Calculated properties

Within PBEsol on HSE06 bands + spin-orbit coupling, B4N3P in Cm (-1.5% biaxial strain in the (001) plane) is found to have a directionally averaged electron mobility at 300 K of 499.1 cm² V⁻¹ s⁻¹, a 300 K electron mobility averaged within the strain plane of 453.2 cm² V⁻¹ s⁻¹, a μe,⊥(300 K) along the strain-plane normal of 590.8 cm² V⁻¹ s⁻¹, a hole mobility μh at 300 K (averaged over directions) of 412.7 cm² V⁻¹ s⁻¹, an average hole drift mobility in the plane of strain at 300 K of 495.2 cm² V⁻¹ s⁻¹ and a p-type carrier mobility at 300 K, perpendicular to the plane of applied strain of 247.6 cm² V⁻¹ s⁻¹.
Within PBEsol on HSE06 bands + spin-orbit coupling, zinc-blende Si₀.₅Ge₀.₅ (under uniaxial strain of -0.5% in the [110] direction) is found to have a directionally averaged electron mobility at 300 K of 998.6 cm² V⁻¹ s⁻¹, a μe along the stress axis at 300 K of 833.9 cm² V⁻¹ s⁻¹, a mean transverse electron mobility (⊥ to the loading axis, 300 K) of 1081 cm² V⁻¹ s⁻¹, a hole mobility μh at 300 K (averaged over directions) of 1915 cm² V⁻¹ s⁻¹, a μh along the stress axis at 300 K of 3142 cm² V⁻¹ s⁻¹ and a 300 K mobility of holes averaged over directions perpendicular to the stress of 1302 cm² V⁻¹ s⁻¹.
In experiments on unstrained InS (orthorhombic, Pnnm), the electron mobility is 50 cm²/(V s). Within PBEsol on HSE06 bands + spin-orbit coupling, InS in R-3m (-3% biaxial strain in the (0001) plane) (remark: doubtful) is found to have a directionally averaged electron mobility at 300 K of 398.5 cm² V⁻¹ s⁻¹, a 300 K electron mobility averaged within the strain plane of 349.5 cm² V⁻¹ s⁻¹, a μe,⊥(300 K) along the strain-plane normal of 496.5 cm² V⁻¹ s⁻¹, a hole mobility μh at 300 K (averaged over directions) of 45.16 cm² V⁻¹ s⁻¹, an average hole drift mobility in the plane of strain at 300 K of 9.301 cm² V⁻¹ s⁻¹ and a p-type carrier mobility at 300 K, perpendicular to the plane of applied strain of 116.9 cm² V⁻¹ s⁻¹.
Within PBEsol on HSE06 bands + spin-orbit coupling, RuTaAs in F-43m (under biaxial strain of +3% in the (111) plane) is found to have a directionally averaged electron mobility at 300 K of 507.4 cm² V⁻¹ s⁻¹, a 300 K electron mobility averaged within the strain plane of 582.2 cm² V⁻¹ s⁻¹, a μe,⊥(300 K) along the strain-plane normal of 358.0 cm² V⁻¹ s⁻¹, a hole mobility μh at 300 K (averaged over directions) of 128.5 cm² V⁻¹ s⁻¹, an average hole drift mobility in the plane of strain at 300 K of 124.6 cm² V⁻¹ s⁻¹ and a p-type carrier mobility at 300 K, perpendicular to the plane of applied strain of 136.3 cm² V⁻¹ s⁻¹.
Within PBEsol on HSE06 bands + spin-orbit coupling, LiCsSe in P-6m2 is found to have a directionally averaged electron mobility at 300 K of 67.78 cm² V⁻¹ s⁻¹, a basal-plane electron mobility at 300 K of 65.88 cm² V⁻¹ s⁻¹ and an electron mobility parallel to c at 300 K of 71.57 cm² V⁻¹ s⁻¹.
In experiments on BN (cubic, F-43m), the hole mobility is 500 cm²/(V s) (5e+18 carriers per cm³, Hall mobility, p-type). In experiments on unstrained BN (cubic, F-43m), the electron mobility is 200 cm²/(V s) (300 K). BN in F-43m (+4.5% shear strain between [110] and [001]) was studied in PBEsol on HSE06 bands + spin-orbit coupling, where its directionally averaged electron mobility at 300 K equals 1076 cm² V⁻¹ s⁻¹ and its hole mobility μh at 300 K (averaged over directions) equals 515.1 cm² V⁻¹ s⁻¹.
Within PBEsol on HSE06 bands + spin-orbit coupling, ScInN2 in C2/m (+2.4% uniaxial strain along [001]) is found to have a directionally averaged electron mobility at 300 K of 532.9 cm² V⁻¹ s⁻¹, a μe along the stress axis at 300 K of 544.3 cm² V⁻¹ s⁻¹ and a mean transverse electron mobility (⊥ to the loading axis, 300 K) of 527.1 cm² V⁻¹ s⁻¹.
InSc₂YN₄ in I-4m2 (under biaxial strain of -1.6% in the (001) plane) was studied in PBEsol on HSE06 bands + spin-orbit coupling, where its directionally averaged electron mobility at 300 K equals 291.3 cm² V⁻¹ s⁻¹, its 300 K electron mobility averaged within the strain plane equals 404.1 cm² V⁻¹ s⁻¹, its μe,⊥(300 K) along the strain-plane normal equals 65.52 cm² V⁻¹ s⁻¹, its hole mobility μh at 300 K (averaged over directions) equals 128.8 cm² V⁻¹ s⁻¹, its average hole drift mobility in the plane of strain at 300 K equals 192.2 cm² V⁻¹ s⁻¹ and its p-type carrier mobility at 300 K, perpendicular to the plane of applied strain equals 2.070 cm² V⁻¹ s⁻¹.
SiP in R3m was studied in PBEsol on HSE06 bands + spin-orbit coupling, where its directionally averaged electron mobility at 300 K equals 409.0 cm² V⁻¹ s⁻¹, its basal-plane electron mobility at 300 K equals 483.2 cm² V⁻¹ s⁻¹, its electron mobility parallel to c at 300 K equals 260.5 cm² V⁻¹ s⁻¹, its μe along the stress axis at 300 K equals 483.2 cm² V⁻¹ s⁻¹, its mean transverse electron mobility (⊥ to the loading axis, 300 K) equals 371.8 cm² V⁻¹ s⁻¹ and its hole mobility μh at 300 K (averaged over directions) equals 307.5 cm² V⁻¹ s⁻¹.
Within PBEsol on HSE06 bands + spin-orbit coupling, AuSr₂P in R-3m is found to have a directionally averaged electron mobility at 300 K of 221.4 cm² V⁻¹ s⁻¹, a basal-plane electron mobility at 300 K of 205.6 cm² V⁻¹ s⁻¹ and an electron mobility parallel to c at 300 K of 253.0 cm² V⁻¹ s⁻¹.
cubic distrontium silicide in Fm-3m (under biaxial strain of -1.6% in the (001) plane) was studied in PBEsol on HSE06 bands + spin-orbit coupling, where its directionally averaged electron mobility at 300 K equals 78.91 cm² V⁻¹ s⁻¹, its 300 K electron mobility averaged within the strain plane equals 74.35 cm² V⁻¹ s⁻¹, its μe,⊥(300 K) along the strain-plane normal equals 88.03 cm² V⁻¹ s⁻¹, its hole mobility μh at 300 K (averaged over directions) equals 25.31 cm² V⁻¹ s⁻¹, its average hole drift mobility in the plane of strain at 300 K equals 26.87 cm² V⁻¹ s⁻¹ and its p-type carrier mobility at 300 K, perpendicular to the plane of applied strain equals 22.20 cm² V⁻¹ s⁻¹.
Within PBEsol on HSE06 bands + spin-orbit coupling, ordered Cd₀.₅Zn₀.₅S in P-4m2 is found to have a directionally averaged electron mobility at 300 K of 409.0 cm² V⁻¹ s⁻¹, a basal-plane electron mobility at 300 K of 408.1 cm² V⁻¹ s⁻¹, an electron mobility parallel to c at 300 K of 410.9 cm² V⁻¹ s⁻¹, a μe along the stress axis at 300 K of 410.9 cm² V⁻¹ s⁻¹, a mean transverse electron mobility (⊥ to the loading axis, 300 K) of 408.1 cm² V⁻¹ s⁻¹ and a hole mobility μh at 300 K (averaged over directions) of 42.30 cm² V⁻¹ s⁻¹.
Within PBEsol on HSE06 bands + spin-orbit coupling, SnTiS₄ in P-3m1 (under biaxial strain of +1.5% in the (0001) plane) is found to have a directionally averaged electron mobility at 300 K of 13.21 cm² V⁻¹ s⁻¹, a 300 K electron mobility averaged within the strain plane of 17.92 cm² V⁻¹ s⁻¹, a μe,⊥(300 K) along the strain-plane normal of 3.810 cm² V⁻¹ s⁻¹, a hole mobility μh at 300 K (averaged over directions) of 19.03 cm² V⁻¹ s⁻¹, an average hole drift mobility in the plane of strain at 300 K of 10.56 cm² V⁻¹ s⁻¹ and a p-type carrier mobility at 300 K, perpendicular to the plane of applied strain of 35.97 cm² V⁻¹ s⁻¹.
Within PBEsol on HSE06 bands + spin-orbit coupling, InCdPSe in R3m (under uniaxial strain of -1.5% in the [0001] direction) is found to have a directionally averaged electron mobility at 300 K of 1885 cm² V⁻¹ s⁻¹, a μe along the stress axis at 300 K of 1695 cm² V⁻¹ s⁻¹, a mean transverse electron mobility (⊥ to the loading axis, 300 K) of 1980 cm² V⁻¹ s⁻¹, a hole mobility μh at 300 K (averaged over directions) of 96.12 cm² V⁻¹ s⁻¹, a μh along the stress axis at 300 K of 159.1 cm² V⁻¹ s⁻¹ and a 300 K mobility of holes averaged over directions perpendicular to the stress of 64.65 cm² V⁻¹ s⁻¹.
ordered In₀.₅Al₀.₅N in I-42d (under uniaxial strain of -1% in the [001] direction) was studied in PBEsol on HSE06 bands + spin-orbit coupling, where its directionally averaged electron mobility at 300 K equals 687.4 cm² V⁻¹ s⁻¹, its μe along the stress axis at 300 K equals 619.5 cm² V⁻¹ s⁻¹, its mean transverse electron mobility (⊥ to the loading axis, 300 K) equals 721.4 cm² V⁻¹ s⁻¹, its hole mobility μh at 300 K (averaged over directions) equals 47.54 cm² V⁻¹ s⁻¹, its μh along the stress axis at 300 K equals 69.09 cm² V⁻¹ s⁻¹ and its 300 K mobility of holes averaged over directions perpendicular to the stress equals 36.77 cm² V⁻¹ s⁻¹.
When BP (F-43m) is measured, the electron mobility is 40 cm²/(V s) (300 K), the electron mobility is 120 cm²/(V s) (300 K, drift mobility, purest material) and the hole mobility is 70 cm²/(V s) (300 K). When BP (zincblende, F-43m) is measured, the electron mobility is 40 cm²/(V s) (300 K, approximate). Within PBEsol on HSE06 bands + spin-orbit coupling, wurtzite boron phosphide in P6₃mc (remark: doubtful) is found to have a directionally averaged electron mobility at 300 K of 3566 cm² V⁻¹ s⁻¹, a basal-plane electron mobility at 300 K of 2827 cm² V⁻¹ s⁻¹, an electron mobility parallel to c at 300 K of 5044 cm² V⁻¹ s⁻¹, a 300 K electron mobility averaged within the strain plane of 2827 cm² V⁻¹ s⁻¹, a μe,⊥(300 K) along the strain-plane normal of 5044 cm² V⁻¹ s⁻¹ and a hole mobility μh at 300 K (averaged over directions) of 2018 cm² V⁻¹ s⁻¹.
Within PBEsol on HSE06 bands + spin-orbit coupling, In₄NP₃ in P-4m2 is found to have a directionally averaged electron mobility at 300 K of 5240 cm² V⁻¹ s⁻¹, a basal-plane electron mobility at 300 K of 5240 cm² V⁻¹ s⁻¹, an electron mobility parallel to c at 300 K of 5239 cm² V⁻¹ s⁻¹, a hole mobility μh at 300 K (averaged over directions) of 156.0 cm² V⁻¹ s⁻¹, a μh,ab (300 K) of 180.5 cm² V⁻¹ s⁻¹ and a c-axis hole mobility at 300 K of 106.9 cm² V⁻¹ s⁻¹.
Measurements on InN (P63mc) find an electron mobility of 3200 cm²/(V s) (wurtzite), an electron mobility of 3200 cm²/(V s) (wurtzite, 298 K, low doping), an electron mobility of 3100 cm²/(V s) (300 K) and a hole mobility of 30 cm²/(V s) (wurtzite, 300 K). Within PBEsol on HSE06 bands + spin-orbit coupling, wurtzite indium(III) nitride is found to have a directionally averaged electron mobility at 300 K of 6134 cm² V⁻¹ s⁻¹, a basal-plane electron mobility at 300 K of 6277 cm² V⁻¹ s⁻¹, an electron mobility parallel to c at 300 K of 5847 cm² V⁻¹ s⁻¹, a hole mobility μh at 300 K (averaged over directions) of 55.05 cm² V⁻¹ s⁻¹, a μh,ab (300 K) of 58.30 cm² V⁻¹ s⁻¹ and a c-axis hole mobility at 300 K of 48.57 cm² V⁻¹ s⁻¹.
Within PBEsol on HSE06 bands + spin-orbit coupling, zincblende magnesium telluride (under uniaxial strain of -1.2% in the [001] direction) is found to have a directionally averaged electron mobility at 300 K of 435.1 cm² V⁻¹ s⁻¹, a μe along the stress axis at 300 K of 431.9 cm² V⁻¹ s⁻¹, a mean transverse electron mobility (⊥ to the loading axis, 300 K) of 436.7 cm² V⁻¹ s⁻¹, a hole mobility μh at 300 K (averaged over directions) of 33.41 cm² V⁻¹ s⁻¹, a μh along the stress axis at 300 K of 36.63 cm² V⁻¹ s⁻¹ and a 300 K mobility of holes averaged over directions perpendicular to the stress of 31.79 cm² V⁻¹ s⁻¹.
Within PBEsol on HSE06 bands + spin-orbit coupling, Al₂MgGeN₄ in I-42m (under biaxial strain of -1.5% in the (100) plane) is found to have a directionally averaged electron mobility at 300 K of 394.9 cm² V⁻¹ s⁻¹, a 300 K electron mobility averaged within the strain plane of 365.9 cm² V⁻¹ s⁻¹ and a μe,⊥(300 K) along the strain-plane normal of 452.7 cm² V⁻¹ s⁻¹.
In the lab, ZnSe (F-43m) shows a hole mobility of 28 cm²/(V s) (300 K, undoped). In the lab, unstrained ZnSe (F-43m) shows an electron mobility of 0.054 m²/(V s) (300 K, Hall mobility, highest value). zinc-blende ZnSe (under +1.8% shear between [110] and [001]) was studied in PBEsol on HSE06 bands + spin-orbit coupling, where its directionally averaged electron mobility at 300 K equals 741.8 cm² V⁻¹ s⁻¹ and its hole mobility μh at 300 K (averaged over directions) equals 79.94 cm² V⁻¹ s⁻¹.
Within PBEsol on HSE06 bands + spin-orbit coupling, BaCsP in P4/nmm is found to have a directionally averaged electron mobility at 300 K of 126.7 cm² V⁻¹ s⁻¹, a basal-plane electron mobility at 300 K of 130.3 cm² V⁻¹ s⁻¹ and an electron mobility parallel to c at 300 K of 119.6 cm² V⁻¹ s⁻¹.
When Ga0.5Al0.5N (alloy, P63mc) is measured, the electron mobility is 74 cm²/(V s) (film, 4.4e+18 carriers per cm³, n-type, Si-In co-doped). When Ga0.5Al0.5N (alloy, wurtzite, P63mc) is measured, the hole mobility is 2.7 cm²/(V s) (film, 2.2e+17 carriers per cm³, p-type, Mg-doped, on AlN/sapphire template). Within PBEsol on HSE06 bands + spin-orbit coupling, ordered Ga₀.₅Al₀.₅N in Pmn2₁ (under biaxial strain of -1.5% in the (001) plane) is found to have a directionally averaged electron mobility at 300 K of 890.7 cm² V⁻¹ s⁻¹, a 300 K electron mobility averaged within the strain plane of 942.4 cm² V⁻¹ s⁻¹, a μe,⊥(300 K) along the strain-plane normal of 787.3 cm² V⁻¹ s⁻¹, a hole mobility μh at 300 K (averaged over directions) of 73.53 cm² V⁻¹ s⁻¹, an average hole drift mobility in the plane of strain at 300 K of 92.69 cm² V⁻¹ s⁻¹ and a p-type carrier mobility at 300 K, perpendicular to the plane of applied strain of 35.21 cm² V⁻¹ s⁻¹.
IrCsS₂ in P6₃/mmc was studied in PBEsol on HSE06 bands + spin-orbit coupling, where its directionally averaged electron mobility at 300 K equals 109.3 cm² V⁻¹ s⁻¹, its basal-plane electron mobility at 300 K equals 134.5 cm² V⁻¹ s⁻¹, its electron mobility parallel to c at 300 K equals 58.84 cm² V⁻¹ s⁻¹, its hole mobility μh at 300 K (averaged over directions) equals 18.26 cm² V⁻¹ s⁻¹, its μh,ab (300 K) equals 24.49 cm² V⁻¹ s⁻¹ and its c-axis hole mobility at 300 K equals 5.787 cm² V⁻¹ s⁻¹.